[r2SCAN] P diffusion along the coherent interface of Rh(111) with Ru(0001), commensurate 1:1 supercell, rotated 0°, with Ru strained -0.6%/-0.6% (remark: this method missed its lab check; an idealized interface): segregation energy from the Rh lattice interior, most stable bulk site as reference (negative = stable segregation) = -0.03 eV
[r2SCAN] diffusive transport of phosphorus along the Rh(111)/TiN(111) coincidence interface (TiN terminated by Ti), 16:13 supercell match, relative rotation 13.9°, with the strain (-0.4% and -0.4%) applied to TiN (remark: this method missed its lab check; an idealized interface; may depend on the cell's width): segregation energy from the Rh lattice interior, most stable bulk site as reference (negative = stable segregation) = -0.63 eV
[PBEsol] Li diffusion along the Σ5(310)[001] STGB in fcc Rh (remark: the same calculation in r2SCAN missed its lab check): segregation energy from the Rh lattice interior, most stable bulk site as reference (negative = stable segregation) = -0.34 eV
[r²SCAN+rVV10] C diffusion along the coincidence interface of Rh(111) with two sheets of graphene, matched at 13:16 surface cells, rotated by 13.9°, graphene strained by -1.6% and -1.6% (remark: the same calculation in r2SCAN missed its lab check; an idealized interface): segregation energy from the Rh lattice interior, most stable bulk site as reference (negative = stable segregation) = -0.46 eV
[r2SCAN] interphase-boundary diffusion of Bi along coincidence-matched Rh(111)/Al-terminated α-Al2O3(0001), 3:1 supercell match, relative rotation 30°, with the strain (-2.2% and -2.2%) applied to Al2O3 (remark: this method missed its lab check; an idealized interface; the cell's two interfaces act on each other across the thin layer): segregation energy from the Rh lattice interior, most stable bulk site as reference (negative = stable segregation) = -1.33 eV